Calculated properties

crystal & space group & system & theory & remark & result \\
\hline
porous organosilicate glass (SiCOH) with two methyl groups to three Si (modelled as Si27C18O45H54) & - & one Cl2 molecule, at one cell's lowest site, centred 2.83 Å from the nearest atom of the undisturbed glass, closest contact Cl to O 2.86 Å & r2SCAN+rVV10 & not checked against measurements; the glass is a bond-switching model; for the intact gas, which may also react with the glass & incorporation energy relative to the isolated gas species (negative if bound) -0.43 eV; E_sol(with ZPE) − E_sol(without ZPE) 0.02 eV \\
Ti5Si3 & P63/mcm & interstitial O, most stable site, O next to 6 Ti, O taken from O2 gas & r2SCAN & not checked against measurements & heat of solution without zero-point correction -5.71 eV; heat of solution with zero-point correction -5.69 eV \\
extra Co atom in amorphous fluorosilicate glass (SiOF) with 7% F & - & defect charge +2, EF at mid-gap, mean over cells (lowest-energy site in each) & DD-PBE0 on r2SCAN geometries & not checked against measurements; the glass is a bond-switching model & formation energy with μ_Co set to the energy of an isolated Co atom -1.62 eV \\
amorphous SiN:H containing 20 at.% hydrogen (modeled as Si44N62H26) & - & one triplet O2 molecule, most stable site in a single supercell, center 2.13 Å from the nearest unperturbed host atom, shortest guest–host distance d(O–H) = 2.15 Å & r2SCAN+rVV10 & not checked against measurements; the glass is a bond-switching model; the search can miss sites where the gas takes an electron or reacts & incorporation energy relative to the isolated gas species (negative if bound) 0.15 eV; E_sol(with ZPE) − E_sol(without ZPE) 0.04 eV \\
hydrogenated amorphous silicon carbide (SiC:H) with 42% H (modelled as Si40C44H60) & - & one HF molecule, at one cell's lowest site, centred 2.23 Å from the nearest atom of the undisturbed glass, closest contact H to H 1.45 Å & PBE0-D3(BJ) on r2SCAN+rVV10 geometries & not checked against measurements; the glass is a bond-switching model & incorporation energy relative to the isolated gas species (negative if bound) -0.36 eV \\
RuTi & Pm-3m & Mo on Ru's site & r2SCAN & not checked against measurements & defect formation energy of dissolved Mo, chemical potentials fixed by bulk Mo and bulk Ru 1.15 eV \\
Sb interstitial in a-Zr61Ni39 & - & initially placed in the largest voids and relaxed, averaged over sites & PBEsol on r2SCAN geometries & not checked against measurements; a learned potential made the glass & solution energy with respect to elemental bulk Sb -1.17 eV; E_sol(TS) of the lowest-barrier hop, ref. bulk Sb 0.10 eV \\
Ta2C & P-3m1 & Ru on Ta's site & optB86b-vdW on r2SCAN geometries & not checked against measurements & defect formation energy of dissolved Ru, chemical potentials fixed by bulk Ru and bulk Ta 1.63 eV \\